DFT results

We ran r2SCAN on interstitial Si in GaAl3P4 (P-43m) (an ordered alloy) and found that its shortest Si–Ga separation, defect charge 0 is 2.25 Å and its shortest Si–Ga separation, defect charge -1 is 2.27 Å.